Computed values

## monoclinic zirconium dioxide, complex of a substitutional Cl impurity at the O site and a substitutional Ga impurity at the Zr site, charge -1, spin 1/2, on the O site with 3 Zr at a mean 2.09 Å, about C1 symmetry, nucleus: Zr with 7 O at 2.05 to 2.30 Å, 3.29 Å from the atom with the most spin
HSE06 results
remark: hardly checked against measurements for such a metal; this charge is never the stable one; much of the isotropic part may be the PAW potential's error; the isotropic part is numerically unsure by about 3 MHz; the orbital term is left out, and may be large; the isotropic part lacks core polarization
smallest-magnitude principal value of the ⁹¹Zr hyperfine tensor: 6.20 MHz
intermediate-magnitude principal value of the ⁹¹Zr hyperfine tensor: 8.74 MHz
A(⁹¹Zr) principal value (largest in magnitude): 10.5 MHz